Calculated properties

rSCAN predicts that zinc-blende AlP (F-43m) (on the lattice of GaP) has an effective mass of electrons of 0.32 m_0.

DFT (LDA) predicts that a 2D form of BiSnSbTe4 (uniaxial strain of +2% in the sheet plane, transverse to the shortest primitive vector) has an effective mass of electrons of 0.10 m_0.

DFT-PBEsol gives Zn2SeTe (R3m) an effective mass of electrons of 0.08 m_0.

DFT-PBE predicts that SiGeO4 (P2_1/c) ((001)-plane biaxial strain: +2.25%, cell clamped out of plane) has an effective mass of electrons of 0.30 m_0.

DFT (r2SCAN) gives CuLaOS (P4/nmm) (remark: doubtful: the result may have an error that comes from the set-up or the analysis) an effective mass of electrons of 0.43 m_0.

DFT-PBEsol gives Ga2S2Te (I4_1md) ((001)-plane biaxial strain: -3.6%, cell clamped out of plane) an effective mass of electrons of 0.32 m_0.

PBE+D3 gives ZnMgCd2S4 (P222_1) an effective mass of electrons of 0.18 m_0.

DFT-PBE gives PdZnO2 (Pmna) an effective mass of electrons of 0.51 m_0.